Computed values

With r2SCAN+rVV10, we obtain for As1 I2 Sb1 Sr4 (space group P2/m, no. 10) an electron occupation of the 4p subshell per arsenic atom of 5.0, a DOS-weighted average of E − E_VBM over occupied As 4p states of -0.90 eV, an electron occupation of the 5p subshell per iodine atom of 5.7 and a DOS-weighted average of E − E_VBM over occupied I 5p states of -4.05 eV.
Calculations on the La-Fe-Bi compound La5Fe2Bi (space group Fmmm, no. 69) with r2SCAN meta-GGA yield an electron occupation of the 6s subshell per bismuth atom of 1.6, an occupied Bi 6s band centre relative to E_F of -10.97 eV, an electron occupation of the 6p subshell per bismuth atom of 3.7 and an occupied Bi 6p band centre relative to E_F of -2.59 eV.
Calculations on the V-Cr-Mn compound V4CrMn5 (space group P4/mmm, no. 123) with r2SCAN meta-GGA yield an electron occupation of the 3d subshell per vanadium atom of 3.9, an occupied V 3d band centre relative to E_F of -1.88 eV, an electron occupation of the 3d subshell per chromium atom of 5.0, an occupied Cr 3d band centre relative to E_F of -2.72 eV, an electron occupation of the 3d subshell per manganese atom of 5.7 and an occupied Mn 3d band centre relative to E_F of -2.64 eV.
Calculations on Cr2 O14 P4 Sr1 (space group P-1, no. 2) with r2SCAN+U yield an electron occupation of the 3d subshell per chromium atom of 4.0, a DOS-weighted average of E − E_VBM over occupied Cr 3d states of -2.41 eV, an electron occupation of the 3p subshell per phosphorus atom of 1.1, a DOS-weighted average of E − E_VBM over occupied P 3p states of -6.27 eV, an electron occupation of the 2p subshell per oxygen atom of 5.0 and a DOS-weighted average of E − E_VBM over occupied O 2p states of -3.89 eV.
With r2SCAN+rVV10, we obtain for GeSeF (space group C2/m) an electron occupation of the 4s subshell per germanium atom of 1.2, a DOS-weighted average of E − E_VBM over occupied Ge 4s states of -8.97 eV, an electron occupation of the 4p subshell per germanium atom of 1.6, a DOS-weighted average of E − E_VBM over occupied Ge 4p states of -4.02 eV, an electron occupation of the 4p subshell per selenium atom of 4.2 and a DOS-weighted average of E − E_VBM over occupied Se 4p states of -2.34 eV.
Calculations on the samarium cobalt boride SmCo3B2 (space group P6/mmm, no. 191) with r2SCAN meta-GGA yield an electron occupation of the 5d subshell per samarium atom of 2.4, an occupied Sm 5d band centre relative to E_F of -2.89 eV, an electron occupation of the 3d subshell per cobalt atom of 7.8, an occupied Co 3d band centre relative to E_F of -2.10 eV, an electron occupation of the 2p subshell per boron atom of 2.6 and an occupied B 2p band centre relative to E_F of -3.78 eV.
Calculations on the Sr-Rh-Au-In compound Sr2RhAu3In4 (space group P-4m2, no. 115) with r2SCAN meta-GGA yield an electron occupation of the 5p subshell per indium atom of 2.4 and an occupied In 5p band centre relative to E_F of -2.77 eV.
Calculations on KMn(HCO2)3 (space group C2/c, no. 15) with r2SCAN+U yield an electron occupation of the 3p subshell per potassium atom of 6.0, a DOS-weighted average of E − E_VBM over occupied K 3p states of -12.32 eV, an electron occupation of the 3d subshell per manganese atom of 5.2, a DOS-weighted average of E − E_VBM over occupied Mn 3d states of -2.11 eV, an electron occupation of the 1s subshell per hydrogen atom of 0.8 and a DOS-weighted average of E − E_VBM over occupied H 1s states of -6.56 eV.
With r2SCAN+rVV10, we obtain for Ag1 Ge1 O3 (space group Pmma, no. 51) an electron occupation of the 4d subshell per silver atom of 9.4, a DOS-weighted average of E − E_VBM over occupied Ag 4d states of -3.23 eV, an electron occupation of the 4s subshell per germanium atom of 0.6, a DOS-weighted average of E − E_VBM over occupied Ge 4s states of -8.55 eV, an electron occupation of the 4p subshell per germanium atom of 1.0 and a DOS-weighted average of E − E_VBM over occupied Ge 4p states of -5.37 eV.
With r2SCAN meta-GGA, we obtain for the Ag-In-Ga compound Ag3In3Ga8 (space group Immm, no. 71) an electron occupation of the 4s subshell per gallium atom of 1.2, an occupied Ga 4s band centre relative to E_F of -6.12 eV, an electron occupation of the 4p subshell per gallium atom of 2.1 and an occupied Ga 4p band centre relative to E_F of -3.75 eV.
Calculations on the lanthanum bismuth oxide LaBi5O9 (space group Cm, no. 8) with r2SCAN+rVV10 yield an electron occupation of the 6p subshell per bismuth atom of 1.4, a DOS-weighted average of E − E_VBM over occupied Bi 6p states of -3.96 eV, an electron occupation of the 2p subshell per oxygen atom of 4.9 and a DOS-weighted average of E − E_VBM over occupied O 2p states of -2.73 eV.
With r2SCAN meta-GGA, we obtain for NaSr2LaTi4O12 (space group P-42m) an electron occupation of the 2p subshell per oxygen atom of 5.0 and a DOS-weighted average of E − E_VBM over occupied O 2p states of -2.32 eV.